DFT results

DFT (LDA) run on EuGe2-type calcium disilicide, (11-20) biaxial strain, ε = -2.25% (remark: doubtful) finished: E_strain = 8.365 meV per atom
MACE-MPA-0 (machine-learned potential) run on Mg4MnO5 (space group R-3m), ε_[0001] = +0.8%, uniaxial finished: E_strain = 0.550 meV per atom, uniaxial normal stress (compression negative) = 2.186 GPa
rigid-ion Morse (force field) run on MgZn3O4 (space group P3m1), ε_[0001] = +2%, uniaxial finished: E_strain = 1.361 meV per atom, uniaxial normal stress (compression negative) = 1.970 GPa
DFT-PBEsol run on K2BaMgP2O8 (space group P-3m1), -1.5% biaxial strain in the (0001) plane, other dimensions held finished: E_strain = 5.007 meV per atom, mean in-plane normal stress in the tension-positive convention = -3.733 GPa
DFT-PBEsol run on rutile CrO2 (space group P42/mnm), -2.4% biaxial strain in the (110) plane (remark: doubtful) finished: E_strain = 24.02 meV per atom
Vashishta (force field) run on silicon(IV) oxide (space group P1), (001) biaxial strain, ε = +1% finished: E_strain = 0.531 meV per atom, mean in-plane normal stress in the tension-positive convention = 0.498 GPa
MEAM (force field) run on NiPt (space group R-3m), (0001) biaxial strain, ε = -1% finished: E_strain = 3.401 meV per atom, mean in-plane normal stress in the tension-positive convention = -4.245 GPa
DFT-PBE run on AgInCr2O8 (space group I-4), (001) biaxial strain, ε = -0.8% (remark: doubtful) finished: E_strain = 0.699 meV per atom, mean in-plane normal stress in the tension-positive convention = -1.073 GPa
CHGNet 0.3.0 (machine-learned potential) run on AgInCuSn (space group Pmn21), +1.2% shear strain between [100] and [010] (remark: doubtful: it relaxed to a cell whose proportions differ from the given one's by over 8%) finished: E_strain = 0.030 meV per atom, τ = 0.054 GPa
PET-MAD-S 1.6 (machine-learned potential) run on Hf2Nb3CN4 (space group Cm), shear strain of +4.5% between the [001] and [010] directions finished: E_strain = 13.35 meV per atom, τ = 8.272 GPa
DFT-r2SCAN run on GeSi3C6 (space group Cm), (010) biaxial strain, ε = +2.4% (remark: doubtful) finished: E_strain = 9.934 meV per atom
MACE-MPA-0 (machine-learned potential) run on germanium(II) sulfide, 2D sheet, biaxial strain ε∥ = +1.5% finished: E_strain = 2.631 meV per atom, mean normal membrane stress (tension positive) = 0.650 N/m
DFT-PBEsol run on FeB-type titanium monosilicide (space group Pnma), under biaxial strain of +3.6% in the (001) plane, other dimensions fixed finished: E_strain = 39.17 meV per atom, mean in-plane normal stress in the tension-positive convention = 11.31 GPa
DFT-r2SCAN run on tungstia (space group Pm-3m), +2.4% strain along the [111] axis, no transverse cell relaxation finished: E_strain = 8.127 meV per atom, uniaxial normal stress (compression negative) = 8.258 GPa
DFT-PBE run on CuPt2FeO4 (space group C2/m), +3% biaxial strain in the (010) plane, other dimensions held (remark: doubtful) finished: E_strain = 27.11 meV per atom
DFT-PBE run on Sc2InAlN4 (space group C2/m), +2.4% uniaxial strain along [100] finished: E_strain = 6.537 meV per atom, uniaxial normal stress (compression negative) = 7.862 GPa
MACE-MPA-0+D3(BJ) (machine-learned potential) run on 2H-SiC (space group P63mc), -1% uniaxial strain along [0001] finished: E_strain = 2.074 meV per atom, uniaxial normal stress (compression negative) = -6.531 GPa
PET-OMat-S (machine-learned potential) run on Hf3NbO8 (space group Pm-3m), -1.5% biaxial strain in the (001) plane finished: E_strain = 9.637 meV per atom, mean in-plane normal stress in the tension-positive convention = -9.691 GPa
PET-OMat-S (machine-learned potential) run on Cu2Cd3P10 (space group R3m), ε_[1-100] = -1%, uniaxial finished: E_strain = 0.648 meV per atom, uniaxial normal stress (compression negative) = -1.076 GPa
CHGNet 0.3.0 (machine-learned potential) run on FeNiO2 (space group C2/m), -2.25% strain along the [010] axis, no transverse cell relaxation (remark: doubtful: it relaxed to a cell whose proportions differ from the given one's by over 8%) finished: E_strain = 2.461 meV per atom, uniaxial normal stress (compression negative) = -3.542 GPa
DFT-r2SCAN run on Cd2Zn3S3Se2 (space group R3m), +3% strain along the [0001] axis, no transverse cell relaxation finished: E_strain = 7.148 meV per atom, uniaxial normal stress (compression negative) = 3.467 GPa
MACE-MPA-0 (machine-learned potential) run on TiSi2O6 (space group C2), ε_[010] = -1.2%, uniaxial finished: E_strain = 0.455 meV per atom, uniaxial normal stress (compression negative) = -0.797 GPa
DFT-PBEsol run on Ta4Ru2C3N3 (space group P-62m), +3% biaxial strain in the (10-10) plane, other dimensions held finished: E_strain = 44.49 meV per atom, mean in-plane normal stress in the tension-positive convention = 20.74 GPa
SevenNet-l3i5 (machine-learned potential) run on RuIn3 (space group P42/mnm), +3% strain along the [110] axis, no transverse cell relaxation finished: E_strain = 8.676 meV per atom, uniaxial normal stress (compression negative) = 3.845 GPa
rigid-ion Morse (force field) run on Mg7ZnO8 (space group P2/m), (010) biaxial strain, ε = -3% finished: E_strain = 19.44 meV per atom, mean in-plane normal stress in the tension-positive convention = -11.39 GPa
vdW-DF-C09 run on Mg3ZnO4 (space group C2/m), under biaxial strain of -3.6% in the (001) plane, other dimensions fixed finished: E_strain = 35.16 meV per atom, mean in-plane normal stress in the tension-positive convention = -17.83 GPa
GFN1-xTB (tight binding) run on WMoS2Se2 (space group P3m1), (0001) biaxial strain, ε = -2.4% (remark: doubtful: it relaxed to a cell whose proportions differ from the given one's by over 8%) finished: E_strain = 12.92 meV per atom, mean in-plane normal stress in the tension-positive convention = -4.980 GPa
PET-OMat-S (machine-learned potential) run on CsTlTiF6 (space group P3m1), ε_[11-20] = -1%, uniaxial finished: E_strain = 0.142 meV per atom, uniaxial normal stress (compression negative) = -0.223 GPa
DFT-PBEsol run on Sr2ZrSnO6 (space group I4/m), +1.6% uniaxial strain along [001], other dimensions held finished: E_strain = 3.208 meV per atom, uniaxial normal stress (compression negative) = 4.895 GPa
GFN1-xTB (tight binding) run on Ge3Si (space group P-4m2), ε_[100] = -1.5%, uniaxial finished: E_strain = 1.710 meV per atom, uniaxial normal stress (compression negative) = -1.538 GPa
PET-OMAD-S (machine-learned potential) run on NaSrTa2O6 (space group Cmmm), -2% biaxial strain in the (001) plane finished: E_strain = 9.287 meV per atom, mean in-plane normal stress in the tension-positive convention = -5.931 GPa
PET-OMat-S (machine-learned potential) run on MgZn4O5 (space group P3m1), ε_[1-100] = +3%, uniaxial finished: E_strain = 4.342 meV per atom, uniaxial normal stress (compression negative) = 3.809 GPa